Computed values

Within r²SCAN with HSE06's shift, a-Si0.52P0.26La0.12Ca0.1O1.97 (remark: a learned potential made the glass) is found to have a refractive index at 633 nm of 1.572.
a-In0.57Ga0.43O1.5 was studied in r²SCAN with HSE06's shift (remark: a learned potential made the glass), where its refractive index at 633 nm equals 2.025.
Within r²SCAN with HSE06's shift, amorphous Si51C28N15H6 at 2.191 g/cm³ (remark: a learned potential made the glass; this method failed a lab check: refractive index) is found to have a refractive index at 633 nm of 2.644.
a-Ga0.55Hf0.29Sn0.16O1.725 was studied in r²SCAN with HSE06's shift (remark: a learned potential made the glass), where its refractive index at 633 nm equals 1.984.
a-Si0.46N0.4H0.14 (density 2.864 g/cm³) was studied in r²SCAN with HSE06's shift (remark: a learned potential made the glass; this method failed a lab check: refractive index), where its refractive index at 633 nm equals 2.533.
a-C0.43H0.32Si0.15B0.1 (density 2.327 g/cm³) was studied in r²SCAN with HSE06's shift (remark: a learned potential made the glass; this method failed a lab check: refractive index), where its refractive index at 633 nm equals 2.351.
a-Zn0.61In0.39O1.195 was studied in r²SCAN with HSE06's shift (remark: a learned potential made the glass), where its refractive index at 633 nm equals 2.184.
Within r²SCAN with HSE06's shift, amorphous Sn36In32Zn32 oxide (remark: a learned potential made the glass) is found to have a refractive index at 633 nm of 2.105.
Within r²SCAN with HSE06's shift, a-Ga0.5In0.2Zn0.18Sn0.12O1.47 (remark: a learned potential made the glass) is found to have a refractive index at 633 nm of 1.994.
Within r²SCAN with HSE06's shift, a-N0.41Si0.3H0.29 (density 2.183 g/cm³) (remark: a learned potential made the glass; this method failed a lab check: refractive index) is found to have a refractive index at 633 nm of 1.862.
amorphous Zn58Sn42 oxide was studied in r²SCAN with HSE06's shift (remark: a learned potential made the glass), where its refractive index at 633 nm equals 2.086.
a-Ga0.4In0.31Zr0.29O1.645 was studied in r²SCAN with HSE06's shift (remark: a learned potential made the glass), where its refractive index at 633 nm equals 2.032.
amorphous In39Sn39Ga22 oxide was studied in r²SCAN with HSE06's shift (remark: a learned potential made the glass), where its refractive index at 633 nm equals 2.060.
a-Sn0.64Ga0.36O1.82 was studied in r²SCAN with HSE06's shift (remark: a learned potential made the glass), where its refractive index at 633 nm equals 2.019.
Within r²SCAN with HSE06's shift, amorphous In60Ga24Al8Zn8 oxide (remark: a learned potential made the glass) is found to have a refractive index at 633 nm of 2.047.
a-Sn0.6Zn0.33Al0.07O1.635 was studied in r²SCAN with HSE06's shift (remark: a learned potential made the glass), where its refractive index at 633 nm equals 2.056.
a-Zn0.7In0.13Ga0.12Sn0.05O1.175 was studied in r²SCAN with HSE06's shift (remark: a learned potential made the glass), where its refractive index at 633 nm equals 2.070.
Within r²SCAN with HSE06's shift, a-Ga0.4In0.4Si0.2O1.6 (remark: a learned potential made the glass) is found to have a refractive index at 633 nm of 1.877.
Within r²SCAN with HSE06's shift, a-Sn0.56Zn0.31Mg0.13O1.56 (remark: a learned potential made the glass) is found to have a refractive index at 633 nm of 2.034.
a-Ga0.35Sn0.35In0.3O1.675 was studied in r²SCAN with HSE06's shift (remark: a learned potential made the glass), where its refractive index at 633 nm equals 2.031.
Within r²SCAN with HSE06's shift, a-H14N34O8Si44 (density 2.745 g/cm³) (remark: a learned potential made the glass; this method failed a lab check: refractive index) is found to have a refractive index at 633 nm of 2.470.
Within r²SCAN with HSE06's shift, a-H26N22O10Si42 (density 2.131 g/cm³) (remark: a learned potential made the glass; this method failed a lab check: refractive index) is found to have a refractive index at 633 nm of 2.319.